Calculated properties

- Ga<sub>2</sub>AlLi<sub>3</sub>O<sub>6</sub> [Cm, monoclinic]: PBEsol (remark: doubtful) hole eff. mass (directional harmonic avg.) 1.395 m₀
- K<sub>2</sub>Ge<sub>2</sub>F<sub>4</sub>ICl [Pm, monoclinic]: PBEsol (remark: doubtful) hole eff. mass (directional harmonic avg.) 0.470 m₀
- SrSbO<sub>3</sub> [C2/m, monoclinic]: PBEsol (remark: doubtful) hole eff. mass (directional harmonic avg.) 0.838 m₀
- molybdenum ditelluride [P-6m2, hexagonal]: r2SCAN+rVV10 hole eff. mass (directional harmonic avg.) 0.854 m₀
- ScCsS<sub>2</sub> [R3m, rhombohedral]: MGGAC (remark: doubtful) hole eff. mass (directional harmonic avg.) 0.665 m₀
- Sc<sub>2</sub>YGdO<sub>6</sub> [Pmn2<sub>1</sub>, orthorhombic]: optB88-vdW+U hole eff. mass (directional harmonic avg.) 0.993 m₀, maximum site-projected spin moment 6.840 μ_B
- Cs6KNaS4 [I-42m]: PBEsol hole eff. mass (directional harmonic avg.) 1.958 m₀, highest phonon frequency at q = 0 for the cell used in the calculation 180.0 cm^-1
- ordered W<sub>0.5</sub>Mo<sub>0.5</sub>SeTe [Cm, monoclinic], 2D form, 3-layer-thick film: r2SCAN+D3(BJ) hole eff. mass (directional harmonic avg.) 2.268 m₀